Simulation summary

Task: estimate the DFT (r2SCAN) result for hafnium indium carbide (Hf5In2C3) (R-3m).
Answer: average Bader volume per Hf atom 13.6 Å³, average Bader volume per In atom 27.7 Å³ and average Bader volume per C atom 14.2 Å³

Q: What does DFT (r2SCAN) give for ZrTa5Nb6 (Immm)?
A: The average Bader volume per Zr atom is 15.6 Å³, the average Bader volume per Ta atom is 19.4 Å³ and the average Bader volume per Nb atom is 18.0 Å³.

Q: What does DFT (r2SCAN) give for Cs3IrF7 (P4/mbm)?
A: The average Bader volume per Cs atom is 34.8 Å³, the average Bader volume per Ir atom is 11.9 Å³ and the average Bader volume per F atom is 15.7 Å³.

Q: What does r2SCAN+rVV10 give for Cu2 Ge1 Te4 (I-42m)?
A: The average Bader volume per Cu atom is 16.1 Å³, the average Bader volume per Ge atom is 20.6 Å³ and the average Bader volume per Te atom is 34.6 Å³.

Task: estimate the DFT (r2SCAN) result for potassium palladium protactinium sulfide (K2Pd3PaS6) (Fmmm).
Answer: average Bader volume per K atom 22.0 Å³, average Bader volume per Pd atom 19.9 Å³, average Bader volume per Pa atom 18.4 Å³ and average Bader volume per S atom 27.8 Å³

Q: What does DFT (r2SCAN) give for the Ti-Mn-Al compound Ti4Mn5Al (P4/mmm)?
A: The average Bader volume per Ti atom is 10.5 Å³, the average Bader volume per Mn atom is 17.0 Å³ and the average Bader volume per Al atom is 11.8 Å³.

Q: What does DFT (r2SCAN) give for Ge1 Rh1 Sc2 Si1 (C2/m)?
A: The average Bader volume per Sc atom is 11.5 Å³, the average Bader volume per Rh atom is 21.3 Å³, the average Bader volume per Ge atom is 26.5 Å³ and the average Bader volume per Si atom is 15.9 Å³.

Q: What does DFT (r2SCAN) give for As1 Ca6 N1 P2 (P21/c)?
A: The average Bader volume per Ca atom is 15.3 Å³, the average Bader volume per As atom is 42.0 Å³, the average Bader volume per P atom is 44.8 Å³ and the average Bader volume per N atom is 23.4 Å³.

Task: estimate the r2SCAN+U result for Sr6YFe(BO3)6 (R-3).
Answer: average Bader volume per Sr atom 16.3 Å³, average Bader volume per Y atom 12.3 Å³, average Bader volume per Fe atom 7.6 Å³, average Bader volume per B atom 1.5 Å³ and average Bader volume per O atom 14.9 Å³

Q: What does DFT (r2SCAN) give for Ba1 Nb2 O11 P2 (R-3m)?
A: The average Bader volume per Ba atom is 25.0 Å³, the average Bader volume per Nb atom is 8.9 Å³, the average Bader volume per P atom is 2.9 Å³ and the average Bader volume per O atom is 16.3 Å³.

Task: estimate the DFT (r2SCAN) result for lithium holmium antimonide (Li3HoSb2) (P-3m1).
Answer: average Bader volume per Li atom 3.8 Å³, average Bader volume per Ho atom 18.3 Å³ and average Bader volume per Sb atom 48.4 Å³

Q: What does DFT (r2SCAN) give for Li4ReO5 (P-1)?
A: The average Bader volume per Li atom is 2.9 Å³, the average Bader volume per Re atom is 9.3 Å³ and the average Bader volume per O atom is 13.4 Å³.